First-principles data

Calculations on PbCuZr (space group P6_3/mmc, hexagonal) (ε_biax = +1.2% in the (0001) plane) with PW91 yield a density of states within about 0.2 eV of the Fermi level of 0.416 states/eV per atom, an energy relative to the unstrained cell of 3.304 meV/atom and a mean in-plane stress, positive in tension of 1.925 GPa.

With GGA-PBEsol, we obtain for AlH3 (space group R-3c) (-0.8% biaxial strain in the (0001) plane) (remark: without LO-TO splitting) a highest zone-center phonon frequency of 1934 cm-1.

With PET-MAD-S 1.6 (machine-learned potential), we obtain for Zn2CuIrY4 (space group R-3m, rhombohedral) a formation energy of -0.52 eV/atom.

Calculations on AlIn2P2Sb (space group I-4m2, tetragonal) (ε_biax = +1.5% in the (001) plane) with GW (G₀W₀@PBE) yield a calculated smallest direct gap of 0.752 eV.

With WC, we obtain for Zn2SSe (space group P-4m2, tetragonal) a hole mass (harmonic mean over directions) of 0.274 m_e.

Calculations on RhCu (space group P-6m2) with PET-OMat-S (machine-learned potential) yield a shear modulus (Hill average) of 69.36 GPa, a Young's modulus (Hill average) of 184.9 GPa, an elastic constant C11 of 311.5 GPa, an elastic constant C12 of 146.9 GPa, an elastic constant C13 of 114.5 GPa and an elastic constant C33 of 291.9 GPa.

With GGA-PBEsol, we obtain for SnSiO4 (space group P2_1/c, monoclinic) (uniaxial strain ε = +1% along [100]) a volume of 9.9 Å³/atom.

With GGA-PBE, we obtain for La2MgP2Te (space group P-6m2, hexagonal) (remark: doubtful: the cell is unstable against strain in DFT) an elastic constant C11 of 62.03 GPa, an elastic constant C12 of 32.93 GPa, an elastic constant C13 of 32.02 GPa, an elastic constant C33 of 86.19 GPa and an elastic constant C44 of -12.44 GPa.

With revTPSS, we obtain for MoCrO6 (space group P2_1/m, monoclinic) a hole mass (harmonic mean over directions) of 1.956 m_e.

With HSE06@PBE, we obtain for Mo4SSe7 (space group P3m1, trigonal) (ε_biax = -3.6% in the (0001) plane) a calculated band gap of 1.14 eV.

Calculations on Ti2HfCN2 (space group P3m1, trigonal) (with the lattice vectors of HfZr2CN2) with optB88-vdW yield a density of states within about 0.2 eV of the Fermi level of 0.435 states/eV per atom.

With r2SCAN+rVV10, we obtain for GaInSe2 (space group P3m1, trigonal) (uniaxial strain ε = +3% along [11-20]) a hole mass (harmonic mean over directions) of 0.179 m_e.

With GGA-PBE, we obtain for Nb2CaBaO6 (space group P4/mmm, tetragonal) a lowest optical phonon at the zone centre (negative if imaginary) of -87.05 cm⁻¹.

With r²SCAN, we obtain for an atomically thin sheet of Mo4SSeTe6 (biaxial in-plane strain ε = -3%) a calculated band gap of 0.00 eV.

Calculations on Pt3FeZr2 (space group R-3m, rhombohedral) with optB88-vdW (remark: doubtful) yield a volume of 16.7 Å³/atom.

With GGA-PBEsol, we obtain for TiV2NbO8 (space group Pm) (+2% biaxial strain in the (010) plane, other dimensions held) a mean distance to the nearest neighbour of 1.864 Å, a shortest distance from V to its first shell of neighbours of 1.774 Å and a longest distance from V to its first shell of neighbours of 2.000 Å.